DFT results

DFT (PBEsol) run on Ga2NAs (space group P3m1, no. 156), +1.5% biaxial strain in (11-20), no Poisson relaxation finished: total energy per atom referenced to zero strain = 5.036 meV per atom, average in-plane stress (σ_xx + σ_yy)/2 (tensile > 0) = 3.276 GPa
r2SCAN meta-GGA run on Pt2TiZrSi2 (space group P-4m2, no. 115), -2.4% biaxial strain in (100), no Poisson relaxation finished: total energy per atom referenced to zero strain = 27.37 meV per atom, average in-plane stress (σ_xx + σ_yy)/2 (tensile > 0) = -10.79 GPa
DFT (PBEsol) run on Ba6Se3TeS2 (space group C2/m, no. 12), -3% biaxial strain in (001), no Poisson relaxation finished: total energy per atom referenced to zero strain = 21.34 meV per atom, average in-plane stress (σ_xx + σ_yy)/2 (tensile > 0) = -3.514 GPa
PET-MAD-S 1.6 (machine-learned potential) run on La2PdSi3 (space group Pmm2), +3% biaxial strain in the (001) plane, other dimensions held finished: total energy per atom referenced to zero strain = 18.15 meV per atom, average in-plane stress (σ_xx + σ_yy)/2 (tensile > 0) = 4.172 GPa
r²SCANh+SOC run on Zn3HgS3Te (space group R3m, no. 160), [1-100] axis strained by +1.6%, remaining dimensions unchanged finished: total energy per atom referenced to zero strain = 1.768 meV per atom, stress along the uniaxial loading direction (positive for tension) = 1.587 GPa
PET-MAD-S 1.6 (machine-learned potential) run on TaGaO4 (space group Cmmm, no. 65), [100] axis strained uniaxially by +1% finished: total energy per atom referenced to zero strain = 1.785 meV per atom, stress along the uniaxial loading direction (positive for tension) = 5.240 GPa
DFT (PBEsol) run on Ga6InP7 (space group R3m, no. 160), (0001) plane strained biaxially by +2% finished: total energy per atom referenced to zero strain = 9.078 meV per atom, average in-plane stress (σ_xx + σ_yy)/2 (tensile > 0) = 3.377 GPa
SevenNet-0 (machine-learned potential) run on ZnCd2PbSe4 (space group Pm, no. 6), (001) plane strained biaxially by -2.4% finished: total energy per atom referenced to zero strain = 5.812 meV per atom, average in-plane stress (σ_xx + σ_yy)/2 (tensile > 0) = -1.309 GPa
PET-MAD-S 1.6 (machine-learned potential) run on InMg3Ni2Rh2 (space group Fmmm, no. 69), (100) plane strained biaxially by -3% finished: total energy per atom referenced to zero strain = 13.23 meV per atom, average in-plane stress (σ_xx + σ_yy)/2 (tensile > 0) = -4.524 GPa
DFT-LDA run on SnGeSe4 (space group C2/m, no. 12), +1.5% biaxial strain in (100), no Poisson relaxation finished: total energy per atom referenced to zero strain = 4.707 meV per atom, average in-plane stress (σ_xx + σ_yy)/2 (tensile > 0) = 2.176 GPa
rigid-ion Morse (force field) run on gahnite (Al2ZnO4), (110) plane strained biaxially by -3% finished: total energy per atom referenced to zero strain = 20.61 meV per atom, average in-plane stress (σ_xx + σ_yy)/2 (tensile > 0) = -11.72 GPa
r2SCAN meta-GGA run on zinc blende ZnS, (110) plane strained biaxially by +0.8% finished: total energy per atom referenced to zero strain = 1.163 meV per atom, average in-plane stress (σ_xx + σ_yy)/2 (tensile > 0) = 1.183 GPa
DFT (PBEsol) run on Al3PAs2 (space group I-4m2, no. 119), (001) plane strained biaxially by +1% finished: total energy per atom referenced to zero strain = 1.515 meV per atom, average in-plane stress (σ_xx + σ_yy)/2 (tensile > 0) = 1.105 GPa
DFT (PBEsol) run on zircon-type VLuO4, [110] axis strained uniaxially by +2% finished: total energy per atom referenced to zero strain = 1.212 meV per atom, stress along the uniaxial loading direction (positive for tension) = 1.561 GPa
GFN1-xTB (tight binding) run on SnGe (space group P3m1, no. 156), +1.5% biaxial strain in (11-20), no Poisson relaxation finished: total energy per atom referenced to zero strain = 5.792 meV per atom, average in-plane stress (σ_xx + σ_yy)/2 (tensile > 0) = 2.130 GPa
r2SCAN meta-GGA run on GaScN2 (space group R-3m, no. 166), [0001] axis strained uniaxially by -1% finished: total energy per atom referenced to zero strain = 1.297 meV per atom, stress along the uniaxial loading direction (positive for tension) = -4.184 GPa
r2SCAN meta-GGA run on TiSiC2 (space group P-4m2, no. 115), [100] axis strained by +2.4%, remaining dimensions unchanged finished: total energy per atom referenced to zero strain = 7.367 meV per atom, stress along the uniaxial loading direction (positive for tension) = 8.288 GPa
r2SCAN meta-GGA run on ZnCdTe2 (space group Pmm2, no. 25), +2% biaxial strain in (001), no Poisson relaxation finished: total energy per atom referenced to zero strain = 7.267 meV per atom, average in-plane stress (σ_xx + σ_yy)/2 (tensile > 0) = 1.752 GPa
PET-MAD-S 1.6 (machine-learned potential) run on Sn5GeSi4C2 (space group Cm, no. 8), (001) plane strained biaxially by -2% finished: total energy per atom referenced to zero strain = 9.150 meV per atom, average in-plane stress (σ_xx + σ_yy)/2 (tensile > 0) = -3.410 GPa
DFT (PBEsol) run on CaNiF6 (space group R-3), +1.5% uniaxial strain along [1-100] finished: total energy per atom referenced to zero strain = 0.195 meV per atom, stress along the uniaxial loading direction (positive for tension) = 0.321 GPa
DFT (PBEsol) run on InAl2B2N5 (space group Imm2), +1.5% uniaxial strain along [001] finished: total energy per atom referenced to zero strain = 2.202 meV per atom, stress along the uniaxial loading direction (positive for tension) = 5.198 GPa
r²SCAN+rVV10 run on zinc blende GaSb, (111) plane strained biaxially by +2.4% finished: total energy per atom referenced to zero strain = 11.92 meV per atom, average in-plane stress (σ_xx + σ_yy)/2 (tensile > 0) = 2.686 GPa
r2SCAN meta-GGA run on SnZnKRb (space group P21/m, no. 11), (001) plane strained biaxially by +2.4% finished: total energy per atom referenced to zero strain = 1.728 meV per atom, average in-plane stress (σ_xx + σ_yy)/2 (tensile > 0) = 0.305 GPa
DFT-LDA run on 3R-MoS2 (space group R3m), +1.2% shear strain between [1-100] and [0001] finished: total energy per atom referenced to zero strain = 0.190 meV per atom, σ_shear = 0.288 GPa